gaseous HfH(NMe2)2⁺, singlet, cation of: bis(dimethylamido)hydridohafnium by ωB97X-D3(BJ) => zero-point energy 4.654 eV
gaseous InCl2(OSiH3), name: dichloro(siloxo)indium by ωB97X-D3(BJ) => zero-point energy 0.862 eV, lowest harmonic wavenumber 30 cm-1, highest harmonic wavenumber 2260 cm-1
gaseous AlMe(hfac)⁻, singlet, anion of: (hexafluoroacetylacetonato)(methyl)aluminium by ωB97X-D3(BJ) (remark: a ground state's spin is unsure) => zero-point energy 2.748 eV
gaseous Nb(vinyl)F4, name: tetrafluoro(vinyl)niobium by ωB97X-D3(BJ) => zero-point energy 1.403 eV
gaseous SnH2(NHMe2)⁻, doublet, in loosely held pieces, anion of: (dimethylamine)dihydridotin by ωB97X-D3(BJ) => zero-point energy 2.815 eV
gaseous pyrazine⁻, doublet, anion of: pyrazine by ωB97X-D3(BJ) (remark: more diffuse functions might bind the anion more; the ion is at best metastable) => zero-point energy 1.983 eV
gaseous GaCl3(C2H4), name: trichloro(ethylene)gallium by ωB97X-D3(BJ) => zero-point energy 1.580 eV
gaseous RhCp(PMe3)⁻, doublet, anion of: (cyclopentadienyl)(trimethylphosphine)rhodium by ωB97X-D3(BJ) => zero-point energy 5.339 eV
gaseous Cu(acac)(SMe2)⁺, doublet, cation of: (acetylacetonato)(dimethyl sulfide)copper by ωB97X-D3(BJ) => zero-point energy 5.239 eV
gaseous AlMe2Cl⁺, doublet, cation of: chlorodimethylaluminium (DMAC) by ωB97X-D3(BJ) => zero-point energy 1.936 eV
gaseous GaHMe2⁻, doublet, anion of: hydridodimethylgallium by ωB97X-D3(BJ) (remark: the ion is at best metastable) => zero-point energy 2.066 eV
gaseous TaCl4(SMe)⁻, doublet, anion of: tetrachloro(methanethiolato)tantalum by ωB97X-D3(BJ) => zero-point energy 1.202 eV